* Y3IrO6 (R-3, #148), electrons as charge carriers: HSE06+SOC (remark: The electrons are so heavy that they may hop rather than move in bands, which the calculation assumes) highest power factor normalised by the relaxation time at 300 K 13 ×10¹⁰ W/(m K² s), highest power factor normalised by the relaxation time at 600 K 13 ×10¹⁰ W/(m K² s), highest power factor normalised by the relaxation time at 900 K 12 ×10¹⁰ W/(m K² s)
* monoclinic Ba2BiSbO6, electrons as charge carriers: HSE06+SOC maximum power factor divided by relaxation time at 300 K with a Seebeck coefficient magnitude of at least 100 μV/K 8.9 ×10¹⁰ W/(m K² s)